First-principles data

CuZn2InS4(110) slab (I-4, no. 82) by r²SCAN → surface energy 0.96 J m⁻²
Mg3Rh2Al(100) slab (Fd-3m, no. 227) by r²SCAN → surface energy 1.54 J m⁻²
Ag2HgSnTe4(101) slab (I-4, no. 82) by the study of adsorption in HSE06+D4 (starting from r2SCAN+rVV10's structures) → CO adsorption energy (HSE06+D4) -0.33 eV
HgGa4P4Se (R3m), (11-20) surface by r2SCAN+rVV10 → surface energy 0.81 J m⁻²
SrCd2Cl6 (Pbcn, no. 60) by HSE06 → theoretical band gap 4.58 eV
Ge3Si (P-4m2) by r²SCAN → density 4.63 g cm⁻³, energy relative to competing phases 8 meV atom⁻¹, cohesive energy 4.07 eV/atom
Sr2Ca2P2O (I4/mmm) by HSE06 → theoretical band gap 1.86 eV
CuPdAsSe2 (P21/c, no. 14) by r2SCANh → enthalpy of formation -0.20 eV/atom
CaSnTeO6 (P312, no. 149), start: r²SCAN by G₀W₀@r2SCAN → smallest direct quasiparticle gap from G0W0 on top of r2SCAN 5.70 eV, energy difference between the lowest direct and fundamental quasiparticle gaps (G₀W₀, r²SCAN starting point) 0.29 eV
Al31RuO48 (R3, no. 146) by HSE06 → theoretical band gap 2.62 eV
Pd7SnP2 (I4/mmm, no. 139), H_i by r²SCAN → net spin moment change of the simulation cell after inserting one hydrogen atom 0.00 μB
Sr2NiGe3 (P6/mmm, no. 191) by r²SCAN → bulk modulus 60 GPa
Sr2Ti6O13 (C2/m), (20-1) surface by r2SCAN+U (remark: with the H2O split) → adsorption energy of H2O at a cation site -1.60 eV, E_ads(H2O) − E_ads(NH3) on a metal or metalloid ion -0.26 eV
TeBrCl (P21/c, no. 14) by r2SCAN+rVV10 → mean atomic volume 30.2 Å^3/atom
Mg2ZrSn(SO4)6 (R3) by r2SCANh → enthalpy of formation -1.93 eV/atom
NiRhAs(112) slab (P4/nmm, no. 129), without spin polarization by r²SCAN → vacuum work function 4.72 eV